Compound & Symmetry & System & Theory & Remark & Result \\
\hline
alpha-quartz SiO2 & P3221 & Gd on Si's site, in the growth that favours it most, with chemical potentials relative to the elements of -8.32 eV for Gd and -6.86 eV for Si & r2SCAN with HSE06 band edges + a polaron self-interaction correction & not converged with the cell's size; the guest's 4f shell is frozen; not checked against measurements & ΔEf(q = 0) with the Fermi energy at the VBM 4.03 eV \\
rutile germanium dioxide & P4_2/mnm & B interstitial defect, best-case growth conditions for incorporation, μ_B = -2.26 eV with the elemental standard state as zero & r2SCAN with HSE06 band edges + a hydrogenic model with r2SCAN's band mass & a lower state may be missing; not checked against measurements & ΔEf(q = 0) with the Fermi energy at the VBM 5.49 eV \\
ordered PbZr0.5Ti0.5O3 & R3m & Si-on-O substitution, 9b site bonded to 1 Ti and 1 Zr with bonds averaging 2.05 Å, at the point in the growth window where the defect forms most readily, element-referenced μ(Si) = -4.39 eV and μ(O) = -2.49 eV & r2SCAN with HSE06 band edges & not checked against measurements & ΔEf(q = -2) with the Fermi energy at the VBM 15.56 eV \\
4H-silicon carbide & - & Ba-on-C substitution, Wyckoff site 2b, coordination number 4 with Si ligands, mean distance 1.88 Å, optimal growth conditions for this dopant, elemental-referenced chemical potentials -0.74 eV (Ba) and -0.28 eV (C) & r2SCAN with HSE06 band edges & not converged with the cell's size; an unsure finite-size correction; not checked against measurements & ΔEf(q = +6) with the Fermi energy at the VBM 7.65 eV; ΔEf(q = +4) with the Fermi energy at the VBM 7.90 eV; ΔEf(q = +3) with the Fermi energy at the VBM 8.52 eV \\
cubic boron phosphide & - & Cu interstitial defect, best-case growth conditions for incorporation, μ_Cu = 0 eV with the elemental standard state as zero & r2SCAN with HSE06 band edges & a lower state may be missing; not checked against measurements & ΔEf(q = +1) with the Fermi energy at the VBM 3.02 eV; defect formation energy at mid-gap 4.00 eV \\
B-tantalum pentoxide & - & Na interstitial defect, best-case growth conditions for incorporation, μ_Na = -1.78 eV with the elemental standard state as zero & r2SCAN with HSE06 band edges & a lower state may be missing; not checked against measurements & ΔEf(q = +1) with the Fermi energy at the VBM -2.56 eV; ΔEf(q = 0) with the Fermi energy at the VBM 1.97 eV; defect formation energy at mid-gap -0.19 eV \\
ZnO (zinc oxide) & - & H-on-O substitution, at the chemical-potential limit giving the lowest formation energy, Δμ(H) = -0.71 eV, Δμ(O) = -3.28 eV (elemental references) & r2SCAN with HSE06 band edges + a hydrogenic model with r2SCAN's band mass & not checked against measurements & ΔEf(q = 0) with the Fermi energy at the VBM 1.62 eV \\
HfZrO4 & P21 & Ge on Zr's site, an ordered alloy, in the growth that favours it most, with chemical potentials relative to the elements of -3.38 eV for Ge and -9.04 eV for Zr & r2SCAN with HSE06 band edges & not checked against measurements & ΔEf(q = +2) with the Fermi energy at the VBM -0.38 eV; ΔEf(q = 0) with the Fermi energy at the VBM 1.32 eV; ΔEf(q = -1) with the Fermi energy at the VBM 5.35 eV; ΔEf(q = -2) with the Fermi energy at the VBM 8.87 eV; defect formation energy at mid-gap 1.32 eV \\